Task: estimate the HSE06 result for Sb incorporated on the Se sublattice (SbSe) (site 2 of 2) in Hg$_4$S$_3$Se (space group P3m1, trigonal) (1 out of 6).
Answer: computed energy of the lowest unoccupied state relative to the highest occupied state 0.000 eV

Task: estimate the PBEsol result for Br substituting for Se (site 2 of 4) in Cd3Zn5Se4Te4 (space group R3m) (8.33% Br).
Answer: computed energy of the lowest unoccupied state relative to the highest occupied state 0.000 eV

Task: estimate the r2SCAN result for As incorporated on the Si sublattice (AsSi) (site 5 of 13) in Sn$_3$Si$_{13}$ (space group Cm, monoclinic) (1 out of 26).
Answer: computed energy of the lowest unoccupied state relative to the highest occupied state 0.000 eV

Q: What does vdW-DF2 give for W substituting for Al in delafossite CuAlO2 (space group R-3m) (1 in 13)?
A: The computed energy of the lowest unoccupied state relative to the highest occupied state is 0.566 eV.